First-principles data

diamond cubic elemental silicon in Fd-3m, no. 227, vanadium at an interstitial site, charge 0, spin 5/2, about Td symmetry, nucleus: Si with 4 Si at 2.36 Å, 6.09 Å from the atom with the most spin, mean of 24 alike by PBEsol on HSE06 geometries (remark: the ground state is unsure) → integrated spin magnetization in the atom's Voronoi volume 0.013 electrons